First-principles data

r2SCAN meta-GGA gives InGaZnO4 (space group R3m) doped with 1.4×10²¹ cm⁻³ Nb on 11.1% of the In sites (host crystal with unmixed Ga and Zn layers at its undoped r2SCAN lattice constants, regularly spaced neutral dopants on sites with mirror symmetry only, without spin-orbit effects) (remark: not checked against measurements; another form is close in energy, and other methods may prefer it) a mean energy of the second-lowest minority-spin Nb d level in the conduction band (above the valence band edge) of 4.49 eV, a bottom of the second-lowest minority-spin Nb d level in the conduction band (above the valence band edge) of 4.28 eV, a top of the second-lowest minority-spin Nb d level in the conduction band (above the valence band edge) of 4.68 eV, a filling of the second-lowest minority-spin Nb d level in the conduction band of 0.0 % and a share on Nb of the second-lowest minority-spin Nb d level in the conduction band of 56 %.